Computed values

1. Na2Mg3Te4 [P-43m]: r2SCAN+rVV10 formation energy per atom -1.0 eV/atom
2. CaSiO₃ [R3̄c]: DFT-PBEsol formation energy per atom -2.9 eV/atom; vs expt.: CaSiO3 (phase not stated): formation enthalpy = -1634.9 kJ/mol, or -3.3889 eV/atom (single crystal, 298 K)
3. Au₂S₃ [Fdd2]: WC (remark: doubtful: it includes the strain energy of another functional's geometry) formation energy per atom 0.0 eV/atom
4. ordered Y₂Ga₀.₅Al₀.₅As₃ [P3m1]: DFT-PBEsol formation energy per atom -0.7 eV/atom
5. Na2PO8Cl [P3]: DFT-PBEsol formation energy per atom -1.0 eV/atom
6. ordered Sc₀.₆₂₅Al₀.₃₇₅N [P6̄m2], P-6m2 order with 75% unlike pairs: DFT-r2SCAN formation energy per atom -1.8 eV/atom
7. CuTlAl [Fmmm]: PET-MAD-S 1.6 (machine-learned potential) (remark: doubtful: it relaxed to a cell whose proportions differ from the given one's by over 8%) formation energy per atom 0.1 eV/atom
8. MnGa₄ [Im3̄m]: MACE-MPA-0 (machine-learned potential) formation energy per atom -0.2 eV/atom
9. AgAu₅AlSn [R3m]: DFT-PBEsol formation energy per atom -0.1 eV/atom
10. o-HfO₂ [Pca2₁]: DFT-PBEsol (remark: doubtful: it includes the strain energy of another functional's geometry) formation energy per atom -3.5 eV/atom; vs expt.: HfO2 (monoclinic, P21/c): formation enthalpy = -1144.7 kJ/mol, or -3.9547 eV/atom (298 K)
11. La₂AlRuS₆ [P4/mmm]: DFT (LDA) formation energy per atom -1.3 eV/atom
12. ordered GaSe₀.₇₅S₀.₂₅ [P3m1]: DFT (LDA) (remark: doubtful: it includes the strain energy of another functional's geometry) formation energy per atom -0.6 eV/atom
13. ordered In₀.₂₅Ga₀.₇₅S [P3m1]: PBE+D3(BJ) formation energy per atom -0.7 eV/atom
14. Cu₂NiAg [F4̄3m]: DFT-r2SCAN formation energy per atom 0.2 eV/atom
15. SnGeSi2O8 [C2/m]: DFT (LDA) (remark: doubtful: it includes the strain energy of another functional's geometry) formation energy per atom -2.5 eV/atom
16. HfTiSn₃S₅Se₅ [P3m1]: PBE+D3(BJ) formation energy per atom -0.8 eV/atom